| compound | space group | system | functional | result |
|---|---|---|---|---|
| PuOF | P4/nmm, #129 | - | r²SCAN | electron effective mass for density of states calculations 11 m0; N$_{C}$ (300 K) 9.3e+20 per cm³; spacing of the two lowest conduction bands in the spin channel of the CBM 0.38 eV; hole effective mass m$_{p}$* 10 m0; DOS effective mass m*$_{DOS}$ (holes) 20 m0; N$_{v}$ at 300 K 2.3e+21 per cm³ |
| Sc2CrMn3 | P63/mmc | - | r²SCAN | distance between nearest manganese atoms 2.59 Å; distance between the nearest chromium and manganese atoms 2.65 Å; distance between the nearest scandium and manganese atoms 3.06 Å |
| RbInZrF$_{6}$ | P-31c, #163 | - | r²SCAN | energy separation between the two highest valence bands 0.89 eV |
| Mg$_{4}$IrPtSn$_{2}$ | P-6m2, #187 | 193Ir Mössbauer spectrum | r²SCAN | Ir Mössbauer isomer shift with respect to iridium metal -0.06 mm/s |
| Ba$_{3}$SrS | Pm-3m, #221 | - | r²SCAN+rVV10 | stiffness coefficient c$_{11}$ 31.4 GPa; stiffness coefficient c$_{12}$ 11.6 GPa; stiffness coefficient c$_{44}$ 10.7 GPa |
| Ba$_{2}$InGa$_{7}$ | P-4m2, #115 | - | r²SCAN | reflectance at a wavelength of 450 nm 63 %; reflectance at a wavelength of 550 nm 58 %; reflectance at a wavelength of 633 nm 58 %; reflectance at a wavelength of 650 nm 58 % |
| SrIr$_{4}$Zn$_{8}$ | I4/mmm, #139 | - | r²SCAN | number of electrons in occupied 5d states per Ir atom 8.6; occupied Ir 5d band center relative to the Fermi level -2.62 eV; number of electrons in occupied 3d states per Zn atom 10; occupied Zn 3d band center relative to the Fermi level -7.43 eV |
| MnNiSb$_{4}$ | P2/m, #10 | - | r²SCAN | magnetic moment 0.00 μ_B/atom |
| Y3Ni4Ge2Si2 | Immm | - | r²SCAN | heat of formation -0.80 eV per atom |
| C$_{16}$H$_{15}$FN$_{2}$O$_{4}$ | P-1, #2 | - | r²SCAN+rVV10 | energy separation between the two highest valence bands 0.07 eV |
| Ba$_{2}$Zn$_{4}$Ga | P2$_{1}$/m, #11 | - | r²SCAN | interband ε$_{2}$ at 0.5 eV 60; interband ε$_{2}$ at 0.75 eV 41; interband ε$_{2}$ at 1 eV 32; interband ε$_{2}$ at 1.25 eV 28; interband ε$_{2}$ at 1.5 eV 23; interband ε$_{2}$ at 2 eV 16 |
| Rb$_{3}$AgMo$_{2}$O$_{8}$ | P-3m1, #164 | - | r²SCAN | theoretical direct band gap 3.79 eV |
| Hg(NO$_{3}$)I | Pnma, #62 | - | r²SCAN+rVV10 | average Bader volume of Hg 21.1 Å^3; average Bader volume of N 5.9 Å^3; average Bader volume of I 43.0 Å^3; average Bader volume of O 15.5 Å^3 |
| GdCrOSe$_{2}$ | C2/m, #12 | - | r²SCAN | 5d-projected local density of states at the Fermi level per eV per gadolinium atom 0.011; 4f-projected local density of states at the Fermi level per eV per gadolinium atom 0.003; 3d-projected local density of states at the Fermi level per eV per chromium atom 0.15; 2p-projected local density of states at the Fermi level per eV per oxygen atom 0.001; 4p-projected local density of states at the Fermi level per eV per selenium atom 0.029 |
| Tl$_{2}$AgCuI$_{4}$ | I-42m, #121 | - | r²SCAN+rVV10 | heat of formation -0.47 eV per atom |
| K$_{3}$Sc$_{2}$NpS$_{6}$ | C2/m, #12 | - | r²SCAN | VB1–VB2 splitting in the spin channel of the VBM 0.12 eV |